Crystal  System  Functional  Remark  Result
amorphous SiO2 with 4.1 OH/nm²  reaction O-H* + O-NbCl4* → (O)2NbCl3* + HCl (later ligand exchange; following O-H* + NbCl5 → O-NbCl4* + HCl; the grafted Nb is bonded to one O and one OH of the surface), 1.45 nm² cell  rev-vdW-DF2//r2SCAN+rVV10  r2SCAN+rVV10 missed its lab check on barriers; a higher saddle may lie on the way; one patch of a glass that a learned potential made  ΔE‡ 0.55 eV; reverse reaction barrier relative to the adsorbed product state 0.15 eV; max(Ej − Ei) over all states i and later states j of the reaction path, including the desorbed state 0.74 eV
hydroxylated α-Al2O3(0001), with 15.3 bridging OH per nm²  reaction O-H* + O-Mg(OH)* → (O)2Mg* + H2O (condensation; following O-H* + MgCp2 → O-Mg(C5H5)* + CpH and then O-Mg(C5H5)* + H2O → O-Mg(OH)* + CpH; the grafted Mg is bonded to one O and two OH of the surface), 1.37 nm² cell  RPBE//r2SCAN+rVV10  not checked against measurements  reaction barrier 0.37 eV; reverse barrier height measured from the adsorbed product state 0.03 eV; overall barrier Eb (biggest climb from any state to a downstream state, up to and including desorption) 1.06 eV
otherwise H-covered GaN(0001)  reaction H2O(g) + C2H5* → OH* + C2H6(g) (exchange with a surface group; the molecule's H atom bonds to the surface group's C atom, and the rest of the molecule stays on the surface) at a surface Ga atom, H on three top atoms in four, a neighbouring Ga bears H, 1.05 nm² cell  rev-vdW-DF2//r2SCAN+rVV10  not checked against measurements  energy barrier measured from the adsorbed state 0.89 eV; transition-state energy relative to the separated reactants -0.29 eV; reverse reaction barrier relative to the adsorbed product state 0.60 eV
bare m-HfO2(-111)  reaction InMe3 → InMe2* + Me* (dissociative adsorption), 1.31 nm² cell  RPBE//r2SCAN+rVV10  r2SCAN+rVV10 missed its lab check on barriers; the saddle may be that of another motion  reaction barrier with respect to the adsorbed initial state 0.09 eV; transition-state energy relative to the separated reactants 0.09 eV; reverse barrier 0.00 eV
β-Si3N4(0001) with 6.0 NH2 and 6.0 NH per nm²  reaction N-InMe2* + N2H4 → N-InMe(NHNH2)* + CH4 (co-reactant's ligand exchange; following N-H* + InMe3 → N-InMe2* + CH4; the grafted In is bonded to one N and two NH2 of the surface), 1.50 nm² cell  rev-vdW-DF2//r2SCAN+rVV10  r2SCAN+rVV10 missed its lab check on barriers; other bonds change too  reaction barrier with respect to the adsorbed initial state 1.51 eV
rutile TiO2 (110) with no adsorbates  reaction InMe3 → InMe2* + Me* (dissociative adsorption), 1.15 nm² cell  r2SCAN+rVV10  this method missed its lab check on barriers; sensitive to the slab's thickness  energy barrier measured from the adsorbed state 0.11 eV; transition-state energy relative to the separated reactants -0.93 eV; reverse barrier 0.37 eV; overall activation energy, largest rise from any state to a later one 0.11 eV
Ge(111), with one H on each top Ge atom  etch step (*Ge)Ge(OH)3 + H2O(g) + NH3(g) → *GeH + Ge(OH)4(g) + NH3(g) (H2O breaking the last Ge-Ge back bond, with NH3 as the proton's relay; once the site has reacted with 2 H2O), 1.25 nm² cell  HSE06-D3(BJ)//r2SCAN+rVV10 with a ωB97M-V cluster correction  r2SCAN+rVV10 missed its lab check on barriers  activation energy Ea with respect to the adsorbed reactant state 1.09 eV; transition-state energy relative to the separated reactants 0.20 eV; max(E_later − E_earlier) over all pairs of states on the reaction pathway, desorption included 1.09 eV
amorphous InGaZnO4 with 6.9 OH per nm²  reaction OH* + aniline → NHPh* + H2O (surface group's replacement), 1.16 nm² cell  RPBE//r2SCAN+rVV10  not checked against measurements; a higher saddle may lie on the way; one patch of a glass that a learned potential made; the barrier may be largely the molecule's release from another site  energy barrier, largest rise from a minimum to a saddle point 0.67 eV; transition-state energy relative to the separated reactants 0.98 eV; reverse-direction barrier height, max rise from a minimum to a saddle 0.09 eV
borophosphosilicate glass with three B and two P to 14 Si (modelled as Si28B6P4O75)  reaction B-O + CH3OH → B-OCH3 + H-O of one molecule with one B-O bond, at one 1.36 Å bond picked as typical, with the attacked B bonded to 3 O, and the leaving O to 1 B and 1 Si at an angle of 139° to the bond  r2SCAN on r2SCAN+rVV10 geometries  barely checked against measurements; the glass is a bond-switching model; other bonds change too; probably about 0.2 eV too low, to judge by coupled cluster on molecules; includes the molecule's move from another atom, where it may react more easily  activation barrier ΔE‡ referenced to the molecule's most stable precursor state at the bond 1.73 eV
Si(110) with a monolayer of H (one on each outermost Si atom)  etch step Br2(g) → Br (held as an anion, near the surface but with no covalent bond to it) + Br (on a further Si and its neighbour Si), with the surface's Si-Si parted (the first reaction of Br2 near the Si-Si chain bond of (*Si)(*SiH)2SiBr), 1.25 nm² cell  HSE06-D3(BJ)//r2SCAN+rVV10 with a ωB97M-V cluster correction  r2SCAN+rVV10 missed its lab check on barriers; a lower path may exist; another bond may react more easily  activation energy Ea with respect to the adsorbed reactant state 1.33 eV; transition-state energy relative to the separated reactants 0.99 eV; reverse barrier 0.63 eV; overall activation energy (maximum energy increase from any state to any subsequent state) 1.33 eV
(111)B-oriented InAs with a clean 2×2 surface  reaction In(CH3)3(g) → In(CH3)2* + CH3* (dissociative adsorption) at two atoms of one trimer (bare As and bare As), 1.92 nm² cell  RPBE//r2SCAN+rVV10  r2SCAN+rVV10 missed its lab check on barriers  energy barrier measured from the adsorbed state 0.84 eV; transition-state energy relative to the separated reactants 1.13 eV; overall activation energy, largest rise from any state to a later one 1.13 eV
otherwise bare In0.5Ga0.5As(110)  reaction H* + H* → H2(g) (recombinative desorption) at two bonded surface atoms (Ga-H and As-H), 1.46 nm² cell  HSE06-D3(BJ)//r2SCAN+rVV10  r2SCAN+rVV10 missed its lab check on barriers; a higher saddle may lie on the way; one random arrangement of the alloy  ΔE‡ 1.39 eV; reverse reaction barrier relative to the adsorbed product state 1.36 eV
fivefold site of ScF3(100)  ligand transfer F* + HBr → Br* + HF, which hands Br to a top Sc atom (originally bonded to 5 F), 1.62 nm² cell  ωB97M-V//r2SCAN+rVV10  r2SCAN+rVV10 missed its lab check on barriers; a higher saddle may lie on the way; a lower path may exist; the saddle covers only a later part of the step; the saddle may be that of another motion  ETS − EIS 0.56 eV; transition-state energy relative to the separated reactants -0.34 eV
otherwise bare GaSb(110)  reaction AsH2C(CH3)3(g) + CH3* → AsHC(CH3)3* + CH4(g) (exchange with a surface group; the molecule's H atom bonds to the surface group's C atom, and the rest of the molecule stays on the surface) at a surface Ga atom, a neighbouring Sb bears H, 1.58 nm² cell  ωB97M-V//r2SCAN+rVV10  not checked against measurements  energy barrier measured from the adsorbed state 1.52 eV; transition-state energy relative to the separated reactants 0.42 eV; reverse reaction barrier relative to the adsorbed product state 1.58 eV
MoS2 monolayer  etch step O3(g) → O (on 1 S) + O2 (near the surface, with no covalent bond to it) (O3 breaking its O-O bond), 1.40 nm² cell  RPBE//r2SCAN+rVV10  not checked against measurements; a spin crossing wasn't calculated  energy barrier from the adsorbed state 0.70 eV; transition-state energy relative to the separated reactants 0.80 eV; overall energy barrier (largest energy rise from any state to any later state) 0.80 eV
adsorbate-free Si(001)-(2×1) strained biaxially by +1.5% in the surface plane  reaction Pb (adatom) + Si (top layer) → Pb (top layer) + Si (adatom) (an adatom's exchange into the top layer), 2.44 nm² cell  RPBE//r2SCAN+rVV10  not checked against measurements; a bare dimer is flat rather than buckled in some state; a structure isn't fully relaxed; its electronic state is in doubt; on this stretched face a flat dimer may be lower  ΔE‡ 1.78 eV; reverse barrier 1.20 eV
hydroxylated β-Ga2O3 substrate, (010) face, OH site density 5.8 nm^-2 (terminal) and 5.8 nm^-2 (bridging)  reaction O-GaEt2* + H2O2 → O-GaEt(OEt)* + H2O (oxidant's insertion; following O-H* + GaEt3 → O-GaEt2* + C2H6; the grafted Ga is bonded to one O and one OH of the surface), 1.37 nm² cell  rev-vdW-DF2//r2SCAN+rVV10  not checked against measurements; a higher saddle may lie on the way; a lower path may exist; a structure isn't fully relaxed; the barrier may be largely the molecule's release from another site  energy barrier measured from the adsorbed state 1.06 eV; transition-state energy relative to the separated reactants 0.09 eV; reverse reaction barrier relative to the adsorbed product state 4.73 eV
4H-SiC(11-20):H surface  reaction AlCH3(g) + H* → AlH(CH3)* (insertion in a surface bond) at a surface Si atom, 1.07 nm² cell  HSE06-D3(BJ)//r2SCAN+rVV10  not checked against measurements  reaction barrier with respect to the adsorbed initial state 1.13 eV; transition-state energy relative to the separated reactants 0.49 eV; reverse barrier 1.83 eV; overall activation energy (maximum energy increase from any state to any later state) 1.13 eV
(0001) LaF3 surface  ligand transfer F* + HCOOH → HCOO* + HF, which hands HCOO to a top La atom (originally bonded to 9 F), 1.33 nm² cell  rev-vdW-DF2//r2SCAN+rVV10  r2SCAN+rVV10 missed its lab check on barriers; a lower path may exist; the saddle may be that of another motion  energy barrier from the adsorbed state 0.52 eV; transition-state energy relative to the separated reactants -0.35 eV; activation energy of the reverse reaction, measured from the adsorbed products 0.42 eV; largest cumulative energy rise from any state to a later one on the reaction and desorption pathway 0.93 eV
Ni (111) surface, no adsorbates  etch step NF3(g) → 2 F (each on 3 Ni) + NF (on 3 Ni) (NF3 breaking its N-F bond), 0.83 nm² cell  rev-vdW-DF2//r2SCAN+rVV10  not checked against measurements  energy barrier from the adsorbed state 0.02 eV; transition-state energy relative to the separated reactants -0.24 eV; reverse barrier 4.70 eV; overall energy barrier (largest energy rise from any state to any later state) 0.02 eV
Si0.5Ge0.5(100)-(2×1), with one Cl on each dimer atom  etch step (*Si)GeCl3 + *Si-Cl → *Si-*Si + GeCl4(g), where the two that stay were already bonded before the step (GeCl4 leaving, with a neighbour's Cl; once the site has reacted with 2 HCl), at the Ge that starts bonded to Cl at 2.15, Cl at 2.15, Cl at 2.15 and Si at 2.43 Å, whose 2.43 Å bond breaks, 1.22 nm² cell  RPBE//r2SCAN+rVV10  r2SCAN+rVV10 missed its lab check on barriers; includes the strain of a crowded layer; one random arrangement of the alloy  E_act 0.77 eV; max(E_later − E_earlier) over all pairs of states on the reaction pathway, desorption included 0.77 eV
wurtzite-phase ZnO (10-10) surface without adsorbates  etch step NF3(g) → F (on 1 Zn) + F (on 2 Zn) + NF (on 1 O), with the surface's Zn-O formed, and Zn-O parted (NF3 breaking its N-F bond), 1.34 nm² cell  rev-vdW-DF2//r2SCAN+rVV10  not checked against measurements; a lower path may exist  activation energy Ea with respect to the adsorbed reactant state 0.27 eV; transition-state energy relative to the separated reactants 0.00 eV; reverse barrier 2.75 eV; overall activation energy (maximum energy increase from any state to any subsequent state) 0.27 eV
amorphous Si2N2O with 1.7 NH2, 3.4 OH and 3.4 NH per nm²  etch step (*N)(*O)2SiF + HCl(g) → (*N)(*O)SiClF + *OH (HCl breaking the Si-O back bond), at the Si that starts bonded to F at 1.59, O at 1.62, O at 1.62 and N at 1.70 Å, whose 1.62 Å bond breaks, 1.18 nm² cell  HSE06-D3(BJ)//r2SCAN+rVV10  r2SCAN+rVV10 missed its lab check on barriers; a proton is already shared or passed in the adsorbed state; its edge-sharing tetrahedra may be unusually reactive; one patch of a glass that a learned potential made; one site of one small amorphous model; the surface is metastable, as it has a lower form  activation energy Ea with respect to the adsorbed reactant state 1.33 eV
hydroxylated hexagonal La2O3(0001), with 10.0 OH per nm²  reaction O-H* + O-Ta(NtBu)(NEt2)2* → (O)2Ta(NtBu)(NEt2)* + HNEt2 (later ligand exchange; following O-H* + Ta(NtBu)(NEt2)3 → O-Ta(NtBu)(NEt2)2* + HNEt2; the grafted Ta is bonded to one O and one OH of the surface), 1.20 nm² cell  r2SCAN+rVV10  this method missed its lab check on barriers; may be largely strain; other bonds change too  ΔE‡ 0.39 eV; reverse reaction barrier relative to the adsorbed product state 0.26 eV
GeSe (amorphous)  reaction Ge-Ge + NH3 → Ge-NH2 + H-Ge of one molecule with one Ge-Ge bond, at the bond with the lowest transition state found  r2SCAN on r2SCAN+rVV10 geometries  barely checked against measurements; a learned potential made the glass; probably about 0.2 eV too low, to judge by coupled cluster on molecules  activation barrier ΔE‡ referenced to the molecule's most stable precursor state at the bond 1.11 eV